Computed values

r²SCAN run on CaCu2SiS4 (I-42m), +1.6% uniaxial strain along [100] finished: lattice constant c = 8.938 Å, density = 3.433 g/cm³, mean distance to the nearest neighbour = 2.259 Å, shortest distance from Si to its first shell of neighbours = 2.127 Å, longest distance from Si to its first shell of neighbours = 2.127 Å, mean transverse strain = -0.831 %
PBEsol run on Hf6N2O (P-31m), at 2.5 GPa finished: calculated band gap = 0.00 eV
mTASK run on CsScSe2 (C2/c) finished: hole mass (harmonic mean over directions) = 1.880 m_e
SevenNet-l3i5 (machine-learned potential) run on Ta₂AgPdAl₂ (C2/m) finished: shear modulus (Hill average) = 62.39 GPa, Young's modulus (Hill average) = 166.1 GPa, Poisson's ratio (Hill average) = 0.331, longitudinal speed of sound in a polycrystal = 4.811 km/s, transverse speed of sound in a polycrystal = 2.419 km/s, elastic Debye temperature = 318.2 K
HSE06 run on CaYPd₂ (P4/mmm) finished: calculated band gap = 0.00 eV
MGGAC run on Sr4PoS3 (Pm-3m) finished: hole mass (harmonic mean over directions) = 0.470 m_e
WC run on ordered Rb₀.₅Cs₀.₅ScS₂ (P6̄m2) finished: hole mass (harmonic mean over directions) = 0.588 m_e
mBJ run on ordered Ga₀.₈Al₀.₂Sb (I4̄) finished: mean electron mass = 0.06 electron masses
PET-OMat-S+D3(BJ) (machine-learned potential) run on YLiSe2 (P-3m1) finished: bulk modulus = 44 GPa
PBEsol+DMFT run on Zr₂TaRh (P4/mmm) finished: calculated band gap = 0.00 eV
PBEsol run on ordered Cd₀.₂Zn₀.₈Se₀.₂Te₀.₈ (R3m), (101̄0) in-plane biaxial strain of -2.4% finished: lowest optical phonon at the zone centre (negative if imaginary) = 22.49 cm⁻¹
PBEsol run on ordered Cd₀.₆Zn₀.₄Se₀.₂S₀.₂Te₀.₆ (Cm) finished: lowest optical phonon at the zone centre (negative if imaginary) = 31.17 cm⁻¹
M05-2X run on CaInGaTe₄ (I4̄) finished: calculated band gap = 3.50 eV
vdW-DF2 run on K4Pb2Bi3Sb (Cm) finished: volume = 46.7 Å³ per atom
MS-PBEl run on Ta₂Se₅ (C2/m) finished: volume = 35.9 Å³ per atom
TM run on rutile HfO₂ (P4₂/mnm), (001) in-plane biaxial strain of -2% finished: energy relative to the unstrained cell = 12.53 meV/atom, mean in-plane stress, positive in tension = -7.902 GPa
HISS run on ordered NiGa₀.₅Al₀.₅ (P6₃/mmc) finished: calculated band gap = 0.00 eV
r²SCAN run on PdNiAgIn₂ (P3m1), pressure: 8 GPa finished: change in volume = -6.002 %
BEEF-vdW run on PdCu4In (F-43m) finished: volume = 14.4 Å³ per atom
HSE06+D3 run on SbSeCl (C2/m), +3% (100) biaxial strain, out-of-plane dimension fixed (remark: without LO-TO splitting) finished: top optical phonon = 242 cm⁻¹
r²SCAN+rVV10 run on ScBiO₄ (C2/c) finished: mean electron mass = 0.38 electron masses
HSE06 run on ordered Ba₀.₅Sr₀.₅SO₄ (R3̄), pressure: 10 GPa finished: change in volume = -14.33 %
HSE06 run on ordered InSb₀.₇₅As₀.₂₅ (P3m1) finished: density of states within about 0.2 eV of the Fermi level = 0.021 states/eV per atom
HISS run on Ni₂Ge (P6₃/mmc), +1% (112̄0) biaxial strain, out-of-plane dimension fixed finished: calculated band gap = 0.00 eV
r²SCAN run on HfTi2SnC4 (P3m1) finished: lowest optical phonon at the zone centre (negative if imaginary) = 76.50 cm⁻¹, mean lattice thermal conductivity at 300 K = 43.92 W/(m K), lattice thermal conductivity across the c axis at 300 K = 55.81 W/(m K), mean lattice thermal conductivity at 300 K with a single isotope of each element = 48.39 W/(m K)
r²SCAN run on In₄NP₂As (Cm) finished: mean distance from P to its 4 nearest neighbours = 2.554 Å
PBEsol run on NaAuBaTe₂ (P2/c) finished: mean electronic relative permittivity = 6.689, long-wavelength refractive index (mean over directions) = 2.586
r²SCAN+D3(BJ) run on Cu3AgGe2S4Te2 (P1) finished: mean electron mass = 0.13 electron masses
HSE06 run on CdZn2SeTe2 (I-4m2) finished: calculated smallest direct gap = 1.692 eV, hole mass (harmonic mean over directions) = 0.247 m_e
PET-OMat-S (machine-learned potential) run on AuSn2 (Pnnm), +4.5% biaxial strain in the (010) plane, other dimensions held (remark: doubtful: it relaxed to a cell whose proportions differ from the given one's by over 8%; without LO-TO splitting) finished: top optical phonon = 115 cm⁻¹
SG4 run on rhombohedral perovskite LaAlO₃, (0001) in-plane biaxial strain of -4.5% finished: static permittivity = 25.5 [experiment: unstrained LaAlO3 (pseudocubic, R-3c): static permittivity 24]
PBEsol run on LuSeF (P63/mmc) finished: calculated band gap = 1.84 eV